Calculated properties

* Bi₂TlO₄Br (P4/mmm, tetragonal): r2SCANh net magnetization 0.00 μB per atom
* Ba₂RaBr₆ (I4/mmm, tetragonal): HSE06 hybrid DFT calculated direct band gap 5.87 eV
* AuAgBr₂ (P2₁/c, monoclinic): DFT (PBE) E_f -0.25 eV per atom
* Cu₂Ag₂O₃ (I4₁/amd, tetragonal): a test of r2SCAN's magnetic order (no splitting calculated) mean AM spin splitting at the HSE06 level 0.000 eV